With PBEsol ΔSCF on r2SCAN+rVV10 geometries, we obtain for a surface Ni atom (bonded to 4 Si, and to C and Ga of the adsorbate; 0.5 Å above the adsorbate-free surface's top heavy atom) beside intact adsorbed GaMe3 on clean NiSi(010) surface (indexed in Pnma with b as the shortest axis) (θ = 0.89 nm⁻²) (remark: its lab check passed, but had no case like this; the thin slab distorts; the surface is metastable, as it has a lower form; at best metastable, as a reacted form is lower) a Ni 2p3/2 BE shift from the substrate signal of -0.65 eV.